crystal & case & method & remark & binding energy Eb of the carbon 1s level with respect to the vacuum level of the surface without adsorbates (calibrated to one measured line) [eV] \\
\hline
α-cristobalite SiO₂(101) slab with single (Q3) silanols at a coverage of 4.9 nm⁻² & C atom (in C4H10GaO3; bonded to 3 H and C; one of 2 alike) of the adsorbed product of the step O-GaEt2* + O3 → O-GaEt(OOOEt)* (earlier: GaEt3 binds at O-H and loses Et as C2H6), areal coverage of 0.61 per square nanometer & HSE06 ΔSCF on r²SCAN+rVV10 geometries & its lab check passed, but had no case like this; the product may have lower forms & 290.06 \\
bare m-HfO₂(001) surface & C atom (in C4H10AlO; bonded to 3 H and C; one of 2 alike) of reacted AlMe2(OiPr) (split into C4H10AlO (on Hf and O) and CH3 (on Hf)), areal coverage of 0.95 per square nanometer & r²SCAN ΔSCF on r²SCAN+rVV10 geometries & its lab check passed, but had no case like this; the surface is metastable, as it has a lower form; other products may be lower & 290.28 \\